Calculated properties

Calculations on a neutral Si atom on Ge's site in Ge(001)-(2×1)-H surface (1.28 nm² surface cell) with HSE06-D3(BJ)//r2SCAN+rVV10 (remark: r2SCAN+rVV10 missed its lab check) yield a layer-9-to-top-layer segregation energy, negative values favour segregation of -0.12 eV, an E(layer 2) − E(layer 9) of 0.00 eV, a segregation energy from the ninth to the third atomic layer (between the dimer rows), negative if favourable of 0.04 eV, an E(layer 3, under a dimer row) − E(layer 9) of -0.04 eV, an energy change on moving the atom from the ninth to the fourth layer, between dimer rows of 0.04 eV and a segregation energy from layer 9 to layer 4 (beneath a dimer row), negative if favorable of -0.05 eV.
Calculations on a neutral C atom on Si's site in Si(001)-(2×1)-Cl surface (2.36 nm² surface cell) with RPBE//r2SCAN+rVV10 (remark: r2SCAN+rVV10 missed its lab check) yield a layer-9-to-top-layer segregation energy, negative values favour segregation of 0.75 eV, an E(layer 2) − E(layer 9) of -0.46 eV, a segregation energy from the ninth to the third atomic layer (between the dimer rows), negative if favourable of 0.37 eV, an E(layer 3, under a dimer row) − E(layer 9) of -0.42 eV, an energy change on moving the atom from the ninth to the fourth layer, between dimer rows of 0.25 eV and a segregation energy from layer 9 to layer 4 (beneath a dimer row), negative if favorable of -0.37 eV.